{"compound": "single Pt atom on unsupported 1H-phase WSe2 monolayer with one W atom removed", "system": "at the transition state for passing through", "method": "r2SCAN+rVV10", "vertical displacement from the sheet midplane, upward positive [angstrom]": 0.00, "Bader partial charge of platinum [e]": -0.04, "m_Hirshfeld(Pt) [Bohr magnetons]": 0.00, "total magnetic moment [Bohr magnetons]": 0, "shortest Pt-Se distance [angstrom]": 2.44, "shortest Pt-W distance [angstrom]": 2.80}
{"compound": "LuGa3", "space_group": "Pm-3m, No. 221", "method": "TASK", "remark": "not checked against measurements", "total Fermi surface area, summed over both spins [Å⁻²]": 33.8, "mean Fermi velocity v_F [×10⁵ m/s]": 11.2, "electronic density of states at the Fermi energy, N(E_F) [states/(eV atom)]": 0.391}